| compound | case | method | remark | result |
|---|---|---|---|---|
| amorphous InGaZnO4 with 6.9 OH/nm² | band of the twist of SiH2 bonded to two O (mixed with the bend of OH bonded to two Zn; one mode per cell) at the reacting site after the step O-H* + O-SiH3* → (O)2SiH2* + H2 (earlier: SiH3(NiPr2) binds at O-H and loses NiPr2 as HNiPr2), A_cell = 1.2 nm² | PBEsol | not checked against measurements; one small patch, and a learned potential made the glass; the product may have lower forms; rough, from few k-points | IR intensity per cell summed over both in-plane directions 23 km/mol |
| bare (110)-oriented Mo | band of the Mo-C stretch of C bonded to three Mo, O and W (mixed with the skeletal bend at C bonded to O and W; skeletal bend at W bonded to five C and four Mo; the higher in wavenumber of 2 such; one mode per cell) at the reacting site after the step W(CO)6 → W(CO)5* + CO*, A_cell = 1.1 nm² | r2SCAN+rVV10 | not checked against measurements; the product may have lower forms | infrared intensity per cell for polarization perpendicular to the surface 0.0 km/mol |
| amorphous SiO2 with 4.1 OH/nm² | band of the bend of OH bonded to Si (mixed with the Si-O stretch of OH bonded to Si; the highest in wavenumber of 3 such; one mode per cell) at the reacting site after the step O-H* + O-MoCl4* → (O)2MoCl3* + HCl (earlier: MoCl5 binds at O-H and loses Cl as HCl), A_cell = 1.5 nm² | r2SCAN+rVV10 | not checked against measurements; one small patch, and a learned potential made the glass; the product may have lower forms | infrared intensity per cell for polarization perpendicular to the surface 41 km/mol |
| bare (0001)-oriented Ru | band of the Ru-O stretch of O bonded to Ru (one mode per cell) at the reacting site after the step RuO4 → RuO3* + O*, A_cell = 1.0 nm² | r2SCAN+rVV10 | not checked against measurements; the product may have lower forms | infrared intensity per cell for polarization perpendicular to the surface 78 km/mol |
| β-Si3N4(0001) with 6.0 NH2 and 6.0 NH per nm² | band of the antisymmetric Si-N stretch of NH2 bonded to two Si (one mode per cell) at the reacting site before the step N-MoF5* + NH3 → N-MoF4(NH2)* + HF (earlier: MoF6 binds at N-H and loses F as HF; one surface proton had also moved), 1.5 nm² cell | rev-vdW-DF2 | not checked against measurements; less sure, as it couples to atoms that were held | infrared intensity per cell for polarization perpendicular to the surface 2.9 km/mol |
| amine-functionalized monoclinic HfO2(001) (3.8 bridging NH2 per nm², 3.8 bridging OH per nm²) | band of the bend of NH bonded to two Hf and Si (mixed with the Si-N stretch of NH bonded to two Hf and Si; rock of CH3 bonded to Si; the lower in wavenumber of 2 such; 2 modes per cell) at the reacting site after the step N-H* + SiMe3(NMe2) → N-SiMe3* + HNMe2, A_cell = 1.1 nm² | r2SCAN+rVV10 | not checked against measurements; the product may have lower forms | infrared intensity per cell for polarization perpendicular to the surface 13 km/mol |
| hydroxylated α-Al2O3(0001), with 15.3 bridging OH per nm² | band of the symmetric N-C stretch of CH3 bonded to N (mixed with the bend of OH bonded to two Al; rock of CH3 bonded to N; one mode per cell) at the reacting site before the step O-H* + O-SiMe2(NMe2)* → (O)2SiMe2* + HNMe2 (earlier: SiMe2(NMe2)2 binds at O-H and loses NMe2 as HNMe2), 1.4 nm² cell | PBEsol | not checked against measurements | infrared intensity per cell for polarization perpendicular to the surface 25 km/mol |
| clean Si0.25Ge0.75(001)-(2×1) surface | band of the Si-H stretch of SiH bonded to two Ge and Si (one mode per cell) at the reacting site after the step AsH3(g) → AsH2* + H* (at the two atoms of one dimer (bare Si and bare Si)), A_cell = 2.5 nm² | r2SCAN+rVV10 | not checked against measurements; the product may have lower forms | infrared intensity per cell for polarization perpendicular to the surface 14 km/mol |